Computed values

| Crystal | Symmetry | Theory | Electronic band gap at the r2SCAN level without SOC [eV] |
|---|---|---|---|
| Ba₆La₂Ga₄O₁₅ | #9 | r²SCAN | 4.27 |
| C₁₂H₈CuIN₂ | #2 | r²SCAN | 0.91 |
| Sr2NCl3 | C2/m | r²SCAN | 0.94 |
| Li₂Ca₃MgSi₂N₆ | #12 | r²SCAN | 3.12 |
| CaWON₂ | #1 | r²SCAN | 1.07 |
| RbZnInBr4 | P21/m | r²SCAN | 3.52 |
| C₁₂H₈MoN₂O₄Zn | #11 | r²SCAN | 2.83 |
| FrHF2 | I4/mcm | r²SCAN | 6.63 |
| KSrBeCl₅ | #15 | r²SCAN | 6.13 |
| NaLiGa2Se4 | I-4 | r²SCAN | 2.61 |
| AgRhF₄ | #14 | r²SCAN | 0.84 |
| C12H11ClN4O2Pd | C2/m | r²SCAN | 1.40 |
| Sc₂(HPO₃)₃ | #176 | r²SCAN | 5.33 |
| Cs3La2YSe6 | C2/m | r²SCAN | 2.41 |
| Tl₂TiTe₃O₁₂ | #5 | r²SCAN | 2.43 |
| Pb3Bi2Po2S4 | R-3m | r²SCAN | 0.52 |